Simulation summary

When an N atom (in C8H25N4Zr; bonded to 2 C and Zr; one of 3 alike) of reacted Zr(NMe2)4 (turned into C8H25N4Zr (with H from the slab, on O)) on OH/H-terminated Si(100)-(2×1) (one of each per dimer, all OH on the same side of the dimer row) (adsorbate coverage of 0.85 per nm²) is calculated with PBEsol ΔSCF on r2SCAN+rVV10 geometries (remark: its lab check passed, but had no case like this; other products may be lower), the N 1s core-electron binding energy (CEBE) from the adsorbate-free substrate's vacuum level on a scale anchored to one measured line is 402.51 eV. We ran r2SCAN ΔSCF on r2SCAN+rVV10 geometries on a surface N atom (bonded to 2 Si, and to Ga of the adsorbate; 1.4 Å below the adsorbate-free surface's top heavy atom) beside the adsorbed product of the step N-GaEt2* + NH3 → N-GaEt(NH2)* + C2H6 (earlier: GaEt3 binds at N-H and loses Et as C2H6) on β-Si$_3$N$_4$(0001) (6.0 NH$_2$/nm², 6.0 NH/nm²) (adsorbate coverage of 0.67 per nm²) (remark: its lab check passed, but had no case like this; the product may have lower forms) and found that its N 1s core-electron binding energy (CEBE) from the adsorbate-free substrate's vacuum level on a scale anchored to one measured line is 400.13 eV, its E$_B$(N 1s) − E$_B$(substrate N 1s) is -0.29 eV, its N 1s BE shift from the substrate line (initial-state part only) is -0.15 eV and its N 1s final-state shift vs. the substrate line is -0.14 eV. We ran r2SCAN ΔSCF on r2SCAN+rVV10 geometries on an N atom (in C9H24N3Zr; bonded to 2 C and Zr; one of 3 alike) of the adsorbed product of the step O-H* + Zr(NEtMe)4 → O-Zr(NEtMe)3* + HNEtMe on α-cristobalite SiO$_2$(101) surface with 4.9 single silanol groups per nm² (adsorbate coverage of 0.61 per nm²) (remark: its lab check passed, but had no case like this; the product may have lower forms) and found that its N 1s core-electron binding energy (CEBE) from the adsorbate-free substrate's vacuum level on a scale anchored to one measured line is 402.92 eV. When an N atom (bonded to 2 C and Al, and to Ru of the surface; one of 2 alike) of intact adsorbed Al(NMe2)3 on bare RuAl(110) (coverage 1.00 per nm²) is calculated with PBEsol ΔSCF on r2SCAN+rVV10 geometries (remark: its lab check passed, but had no case like this), the nitrogen 1s electron binding energy below the Fermi level after calibration against a single experimental peak is 398.77 eV. We ran PBEsol ΔSCF on r2SCAN+rVV10 geometries on TiN(111), with a full layer of F in the places of the next N (remark: its lab check passed, but had no case like this; an idealized termination) and found that its N 1s core-level binding energy of interior atoms in the bulk, relative to E$_F$ and calibrated against one experimental line is 397.43 eV. When an N atom (in N2; bonded to N) of reacted N2O (split into N2 (on Ni) and O (on Si)) on clean (010)-oriented NiSi surface (Pnma convention, b shorter than a and c) (adsorbate coverage of 0.89 per nm²) is calculated with PBEsol ΔSCF on r2SCAN+rVV10 geometries (remark: its lab check passed, but had no case like this; the thin slab distorts; the surface is metastable, as it has a lower form; other products may be lower), the nitrogen 1s electron binding energy below the Fermi level after calibration against a single experimental peak is 399.26 eV. When an N atom (bonded to 2 C and Si) of intact adsorbed SiH(NMe2)3 on InGaZnO$_4$ (amorphous, 6.9 surface OH per nm²) (adsorbate coverage of 0.86 per nm²) is calculated with r2SCAN ΔSCF on r2SCAN+rVV10 geometries (remark: its lab check passed, but had no case like this; one small patch, and a learned potential made the glass; the surface is metastable, as it has a lower form; at best metastable, as a reacted form is lower), the N 1s core-electron binding energy (CEBE) from the adsorbate-free substrate's vacuum level on a scale anchored to one measured line is 402.72 eV. We ran PBEsol ΔSCF on r2SCAN+rVV10 geometries on an N atom (bonded to 2 C and Sn; accepting an H bond from O) of intact adsorbed Sn(NMe2)4 on HfO$_2$ (amorphous, 6.7 surface OH per nm²) (adsorbate coverage of 0.84 per nm²) (remark: its lab check passed, but had no case like this; one small patch, and a learned potential made the glass; at best metastable, as a reacted form is lower; a bond of the surface opens) and found that its N 1s core-electron binding energy (CEBE) from the adsorbate-free substrate's vacuum level on a scale anchored to one measured line is 403.30 eV. When an N atom (bonded to 2 H and C, and to Al of the surface) of intact adsorbed aniline on Al$_2$O$_3$ (amorphous, 7.2 surface OH per nm²) (adsorbate coverage of 0.90 per nm²) is calculated with r2SCAN ΔSCF on r2SCAN+rVV10 geometries (remark: one small patch, and a learned potential made the glass; the surface is metastable, as it has a lower form), the N 1s core-electron binding energy (CEBE) from the adsorbate-free substrate's vacuum level on a scale anchored to one measured line is 406.16 eV. We ran RPBE ΔSCF on r2SCAN+rVV10 geometries on an N atom (bonded to H and 2 C, and to Ru of the surface) of intact adsorbed imidazole on pristine ruthenium (0001) substrate (adsorbate coverage of 0.99 per nm²) (remark: its lab check passed, but had no case like this) and found that its nitrogen 1s electron binding energy below the Fermi level after calibration against a single experimental peak is 400.19 eV. When an N atom (bonded to 2 C) of intact adsorbed 1,2,4-triazole on Mo(110), with half a layer of O in threefold hollows (2×1) (coverage 0.89 per nm²) is calculated with PBEsol ΔSCF on r2SCAN+rVV10 geometries (remark: its lab check passed, but had no case like this), the nitrogen 1s electron binding energy below the Fermi level after calibration against a single experimental peak is 399.08 eV. We ran PBEsol ΔSCF on r2SCAN+rVV10 geometries on a surface N atom (bonded to 3 Al, and to Si of the adsorbate; 0.1 Å above the adsorbate-free surface's top heavy atom) beside reacted SiF4 (split into F3Si (on Al and N) and F (on Al)) on bare (10$\bar{1}$0) face of AlN (adsorbate coverage of 1.08 per nm²) (remark: its lab check passed, but had no case like this; other products may be lower) and found that its N 1s core-electron binding energy (CEBE) from the adsorbate-free substrate's vacuum level on a scale anchored to one measured line is 402.74 eV and its E$_B$(N 1s) − E$_B$(substrate N 1s) is 1.38 eV. When an N atom (bonded to 1 N at 1.35 Å and 3 Ti at 1.94 to 2.20 Å; bonded to the added N; in the electrode's outer plane) at interstitial N (1.0 Å outside the electrode's outer plane) in a stack of amorphous Al2O3 between TiN(001) electrodes with 5.2 more O per nm² is calculated with LAK ΔSCF on r2SCAN geometries (remark: atoms' shifts narrowly missed their lab check; one small model of the interface; the stack has a lower, rebuilt form; includes a wider rearrangement of the stack; atoms move off their sites), the N 1s CEBE (zero at E$_F$, scale calibrated to one measured line) is 397.87 eV and the N 1s core-level shift (CLS) referenced to the mean binding energy within the electrode in the absence of the defect is 0.63 eV. When an N atom (bonded to H and 2 C, and to Si of the surface) of intact adsorbed HNEt2 on clean Si-Co-Si trilayer-terminated CoSi$_2$(111) (adsorbate coverage of 0.91 per nm²) is calculated with RPBE ΔSCF on r2SCAN+rVV10 geometries (remark: its lab check passed, but had no case like this), the nitrogen 1s electron binding energy below the Fermi level after calibration against a single experimental peak is 400.50 eV. When an added N atom (bonded to 1 N at 1.51 Å, 1 Ga at 1.86 Å, 1 Zn at 1.99 Å and 1 Hf at 2.09 Å; 0.5 Å into the amorphous InGaZn4O7 from the interface) at an O vacancy with 2 N in place of 2 O beside it (charge +2; 0.8 Å into the amorphous InGaZn4O7 from the interface) in a stack of amorphous HfO2 on amorphous InGaZn4O7 is calculated with r2SCAN ΔSCF on HSE06 geometries (remark: atoms' shifts narrowly missed their lab check; one small model of the interface; includes a wider rearrangement of the stack; atoms move off their sites), the energy of the N 1s core level below the valence band maximum (VBM) of amorphous InGaZn$_4$O$_7$, calibrated to a single measured line is 396.22 eV. We ran r2SCAN ΔSCF on HSE06 geometries on an N atom (bonded to 3 Si at 1.72 to 1.73 Å; 1.0 Å into the amorphous SiO2 from the interface at the Si face (0001) of 4H-SiC) in a stack of nitrided SiO2 on the polar faces of 4H-SiC (remark: atoms' shifts narrowly missed their lab check; one small model of the interface) and found that its XPS binding energy of N 1s with respect to the valence band edge of 4H-SiC, calibrated to a single experimental line is 396.41 eV.